S diffusion along the Σ9 (221)[1-10] symmetric tilt grain boundary in fcc Ag | r2SCAN (remark: this method missed its lab check) | segregation energy from its most stable site in bulk Ag (negative if bound) -0.39 eV